La₅YC₃Se₃ (space group Cm, no. 8) by vdW-DF3-opt1 → E_form -1.10 eV per atom
Sn₆Ge₁₄As (space group P1, no. 1), distant pair by SOGGA → mean density of states in a window of roughly ±0.4 eV centred on E_F 0.229 states/eV per atom
cesium rubidium strontium antimonide (Cs₃RbSr₄Sb₄) (space group I4mm, no. 107) by HSE06 → electron effective mass m* 0.23 m_e
niobium tungsten molybdenum silicide (NbWMo₂Si₈) (space group P4/mmm, no. 123), neutral vacant Nb site (Va(Nb)), 48-atom supercell, elemental reference states by PBEsol → E_form 4.55 eV
PtSe (space group P42/m) by PBEsol → volume 19.5 A^3/atom
Zr-Ti-Pd-In compound ZrTiPdIn (space group P4mm, no. 99), (110) face, thickness t = 8.5 Å by r2SCAN → mean density of states in a window of roughly ±0.2 eV centred on E_F 1.026 states/eV per atom
sodium titanium oxide (NaTi₂O₄) (space group Fd3̄m, no. 227), neutral interstitial N atom (Nᵢ), 28-atom supercell, elemental reference states by LDA (remark: doubtful: it includes the strain energy of another functional's geometry) → E_form 1.59 eV
Pd2Al (space group Pnma), (100) surface, 5.4 Å film by r2SCAN → average nearest-neighbor distance 2.556 Å, film thickness (nucleus to nucleus) 4.689 Å, shortest interatomic contact 2.492 Å